(101) surface of α-cristobalite SiO2 with 4.9 Q³ silanols/nm², band of the Si-O stretch of OH bonded to Si (mixed with the motion of the slab's own bonds; the higher in wavenumber of 2 such; 2 modes per cell) at the reacting site after the step O-SiMe3* + AlMe3 → O-AlMe2* + SiMe4 (earlier: SiMe3(NMe2) binds at O-H and loses NMe2 as HNMe2), cell area 1.6 nm² by PBEsol (remark: not checked against measurements; the product may have lower forms; rough, from few k-points) -> IR intensity per cell summed over both in-plane directions 150 km/mol